formula; space group; theory; calculated band gap with spin-orbit coupling [eV]; experiment
Ti13Te24; P-1; r2SCAN+rVV10; 0.00; -
Sr2Cu2Au; C2/m; DFT (r2SCAN); 0.00; -
BaTa4O6; P4/mmm; hybrid DFT (HSE06); 0.00; -
NiCm6Si2S14; P3; DFT (r2SCAN); 1.77; -
Hf3Zr2TaN6; C2/m, no. 12; DFT (r2SCAN); 0.00; -
Np2Rh3Ir3; Pmmm; DFT (r2SCAN); 0.00; -
Ta2NiSe7; C2/m, no. 12; hybrid DFT (HSE06); 0.00; -
KYbP3O9; P-6c2, no. 188; DFT (r2SCAN); 0.00; -
Pt5Au; C2/m, no. 12; DFT (r2SCAN); 0.00; -
Sr4Ag3Sn; Pmm2, no. 25; DFT (r2SCAN); 0.00; -
HfNb3C4; Cmmm; DFT (r2SCAN); 0.00; -
PdTe2; Cmce; hybrid DFT (HSE06); 0.00; PdTe2 (C6, P-3m1): band gap = 0 eV (a metal, no gap)
ZrAt2Cl; Cmcm, no. 63; hybrid DFT (HSE06); 0.00; -
YZrSb; P4/nmm, no. 129; r2SCAN+rVV10; 0.00; -
Y5Au4Zn; P4/mmm, no. 123; DFT (r2SCAN); 0.00; -
SrZn3Sb3; R-3, no. 148; hybrid DFT (HSE06); 0.00; -
Sc3Pd12Sb; P4/mmm; DFT (r2SCAN); 0.00; -
CaSbTe2F; P4/nmm; hybrid DFT (HSE06); 0.00; -
EuNpN3; Imma, no. 74; DFT (r2SCAN); 0.00; -
Rb3CePu3S8; R-3m, no. 166; r2SCAN+rVV10; 0.00; -
V5Te8; P-3m1; r2SCAN+rVV10; 0.00; -
SrOs4Sb12; Im-3, no. 204; DFT (r2SCAN); 0.00; band gap = 0 eV (filled skutterudite, a metal, no gap)
Ba3La3YTe8; R-3m, no. 166; hybrid DFT (HSE06); 0.00; -
Sr2PtAgIn4; Amm2; DFT (r2SCAN); 0.00; -